Simulation summary

Compound  Case  Functional  Remark  Thermochemical threshold at 0 K [eV]
gas-phase ion-pair formation e⁻ + SnMe(NMe2)3 → SnMe(NMe2)2⁺ + NMe2⁻ + e⁻  -  ωB97M-V//ωB97X-D3(BJ)  not checked against measurements  8.14
gas-phase dissociative ionization e⁻ + NbO(OMe)2 → Nb(OMe)2⁺ + O + 2 e⁻  -  B2GP-PLYP-D3(BJ)//ωB97X-D3(BJ)  not checked against measurements  14.02
electron-impact fragmentation of HNO3 gas into the anion NO3⁻ and the atomic cation H⁺  parent molecule: nitric acid  CCSD(T)//ωB97X-D3(BJ)  not checked against measurements  14.01
MoOI2⁻ + O dissociation channel of electron attachment to an isolated MoO2I2 molecule  -  CCSD(T)//ωB97X-D3(BJ)  not checked against measurements; some of this molecule's thresholds have a large triples correction  3.76
gas-phase ion-pair formation e⁻ + ZrF4(py) → ZrF4⁻ + pyridine⁺ + e⁻  py: pyridine  r2SCAN-D4//ωB97X-D3(BJ)  not checked against measurements  9.28
the gas-phase dissociative electron attachment e⁻ + PO(OH) → P(OH) + O⁻  -  B2GP-PLYP-D3(BJ)//ωB97X-D3(BJ)  not checked against measurements  5.63
gas-phase dissociative electron attachment e⁻ + GaH(NMe2) → GaH⁻ + NMe2  -  ωB97M-V//ωB97X-D3(BJ)  not checked against measurements  1.49
gas-phase dissociative electron attachment e⁻ + Sn(NEtMe) → Sn + NEtMe⁻  -  r2SCAN-D4//ωB97X-D3(BJ)  not checked against measurements; an atom's spin-orbit lowering may be too small  1.90